(10-10) ScZrFe₃Ge surface in P6₃mc, #186
functional: r2SCAN
surface energy: 2.06 J/m2

(1 1 0) Cu₂Fe₃CrO₈ surface in P222₁, #17
functional: r2SCAN
surface energy: 1.23 J/m2

Ba₂(C₂O₄)(O₂) in C2/m, #12, (1 1 1) surface plane
functional: r2SCAN
surface energy: 0.17 J/m2

Pd2TiO6 in P42/mnm, (111) surface
functional: r2SCAN
remark: may be polar
surface energy: 1.49 J/m2